r2SCAN+rVV10 predicts that NiAl(110) on TiSi(210) has an ideal work of separation (W$_{sep}$) of 3.00 J/m^2, an adhesion work (no more than twice the surface energy of the metal) of 3.00 J/m^2, a contact angle of 60 deg and a separation between the metal and substrate slabs of 1.74 angstrom.

r2SCAN with hybrid band edges predicts that a film of a-La$_{0.9}$Sc$_{0.1}$O$_{1.09}$N$_{0.27}$ on 4H-SiC (remark: a learned potential made the glass) has a valence band step from La$_{0.9}$Sc$_{0.1}$O$_{1.09}$N$_{0.27}$ to 4H-SiC of 0.322 eV.